Calculated properties

Task: estimate the rev-vdW-DF2 result for the elementary step cyclo[C(C(C)(CH<sub>2</sub>))CCC(CH<sub>3</sub>)(O)CHCH]* -> cyclo[C(C(C)(CH))CCC(CH<sub>3</sub>)(O)CHCH]* + H* on the Ru(10-11) surface.
Answer: C-H distance in the transition state (breaking bond) 1.60 Å, magnitude of the transition state's imaginary frequency (rigid slab) 936 cm-1, net Bader charge on the adsorbate in the transition state -2.08 e and zero-point correction to the forward barrier -0.17 eV